| crystal | symmetry | case | functional | remark | result |
|---|---|---|---|---|---|
| (11-20) MgIn2As2 surface | P63/mmc, No. 194 | film thickness 8.1 Å | HSE12s | - | electron affinity 4.0 eV |
| Cu2Al2S2TeSe | Pm, No. 6 | - | r2SCAN | - | formation energy -0.7 eV per atom |
| Hf3RhCu2Al3 | P31m, No. 157 | Fe_Rh, 1 in every 6 substituted | r2SCAN | - | lattice constant a 6.464 Å; lattice constant c 4.047 Å; mean distance from the doped site to its 9 nearest neighbours 2.566 Å; change in volume per atom -0.491 % |
| Ti2WB2 | - | (100)-oriented film, thickness t ≈ 9 Å (ordered-cell indices), Hf substitution at the outermost Ti sites | HSE06 | - | work function 3.6 eV |
| (110) Ca3Mg4Sc surface | P4/mmm, No. 123 | film thickness 13.4 Å | r2SCAN | - | density of states within about 0.2 eV of the Fermi level 0.902 states/eV per atom |
| Hf3Ti2S10 | - | Cl substituting for S (site 3 of 5) in a sheet, 1 in 20 | vdW-DF | doubtful | net spin moment of the cell 0.327 μB; largest spin moment on one atom 0.204 μB |
| Ba2SrHf2O7 | I4/mmm, No. 139 | neutral V_Hf, 24-atom supercell, referenced to the pure elements | PET-OMat-S (machine-learned potential) | - | formation energy 16.1 eV |
| PtPdTeSe3 | Pc | - | PBEsol | - | volume 22 Å³ per atom |